Computed values

According to SevenNet-l3i5 (machine-learned potential), AgGaSeSO8 (Cm) has a formation energy of -1.02 eV/atom.
According to DFT (PBEsol), InAlBSb3 (Imm2) has a formation energy of 0.25 eV/atom.
At the BLYP level, SrRhCoSi2 (I-4m2) (remark: doubtful: it includes the strain energy of another functional's geometry) shows a formation energy of -0.63 eV/atom.
At the DFT (PBEsol) level, CsTlTaCl6 (P3m1) shows a formation energy of -1.44 eV/atom.
At the HSE06 hybrid DFT level, ZrTiTa3Si4 (P21) shows a formation energy of -0.83 eV/atom.
According to DFT-LDA, Y2NiN2 (I4/mmm) (remark: doubtful: it includes the strain energy of another functional's geometry) has a formation energy of -1.63 eV/atom.
According to HSE06 hybrid DFT, RbKSe5 (Cm) has a formation energy of -0.62 eV/atom.
At the r2SCAN+D3(BJ)-ATM+SOC level, ScBr2I (C2/m) (remark: doubtful: it includes the strain energy of another functional's geometry) shows a formation energy of -2.01 eV/atom.
According to TM, Nb2PdS6 (C2/m) (remark: doubtful: it includes the strain energy of another functional's geometry) has a formation energy of -0.93 eV/atom.
At the HSE06 hybrid DFT level, Ba2AuP (R3m) shows a formation energy of -0.95 eV/atom.
At the DFT (PBEsol) level, calcium hydride fluoride (CaHF) (Pmc21) shows a formation energy of -2.25 eV/atom.
At the SOGGA level, La2YIn3Se6 (C2/m) (remark: doubtful: it includes the strain energy of another functional's geometry) shows a formation energy of -1.23 eV/atom.
According to BEEF-vdW, Ca3Pd2Sn3 (C2/m) (remark: doubtful: it includes the strain energy of another functional's geometry) has a formation energy of -0.65 eV/atom.
At the SCAN+rVV10 level, Pt2TeSCl4 (P1) shows a formation energy of -0.59 eV/atom.
At the HSE06 hybrid DFT level, zirconium titanate (ZrTiO4) (P-421m) (remark: doubtful: it includes the strain energy of another functional's geometry) shows a formation energy of -3.40 eV/atom. In the lab, ZrTiO4 (Pbcn) shows a formation enthalpy of -2024.1 kJ/mol (298 K).
According to SOGGA, Ta2TiNb3Pt2 (C2) has a formation energy of -0.49 eV/atom.
At the DFT-LDA level, Ta3Nb5N8 (P3m1) (remark: doubtful: it includes the strain energy of another functional's geometry) shows a formation energy of -1.56 eV/atom.
According to rVV10, a sheet of IrNi3Se8 (P-3m1) (1 layer) has a formation energy of -0.09 eV/atom.
According to r2SCAN+D3(BJ)-ATM, Zr5CN4 (Immm) has a formation energy of -1.85 eV/atom.
At the rMS-RPBEl level, Sc6As2PSb2Bi (C2/m) (remark: doubtful: it includes the strain energy of another functional's geometry) shows a formation energy of -1.15 eV/atom.
According to PET-OMAD-S (machine-learned potential), Ti3Nb2Ru5 (P2/m) has a formation energy of -0.52 eV/atom.
At the TM level, Pu2ZnGa3 (R-3m) (remark: doubtful: it includes the strain energy of another functional's geometry) shows a formation energy of -0.58 eV/atom.
According to WC, Sr2Te3Se3 (Cm) has a formation energy of -0.96 eV/atom.
According to PET-OMat-S (machine-learned potential), Ru2CoNi (P-6m2) has a formation energy of 0.15 eV/atom.
According to vdW-DF2, Cd3HgS3Se (Cm) (remark: doubtful: it includes the strain energy of another functional's geometry) has a formation energy of -0.49 eV/atom.
According to vdW-DF2, Hf3Mn2Fe (P4/mmm) (remark: doubtful: it includes the strain energy of another functional's geometry) has a formation energy of -0.21 eV/atom.
At the r2SCAN meta-GGA level, Ti3Rh2Pt2 (C2/m) shows a formation energy of -0.90 eV/atom.
According to MS-PBEl, Cu4CdSn3Bi4 (P-43m) has a formation energy of 0.06 eV/atom.
At the r2SCAN+rVV10 level, SrCo2N2 (I4/mcm) shows a formation energy of -0.38 eV/atom.
According to r2SCAN+rVV10, tetragonal perovskite SnTiO3 (P4mm) has a formation energy of -2.53 eV/atom.
At the r2SCAN+rVV10 level, VReMoO8 (P3m1) shows a formation energy of -2.06 eV/atom.
At the DFT (PBEsol) level, Ra2ZnBi2 (Ibam) shows a formation energy of -0.67 eV/atom.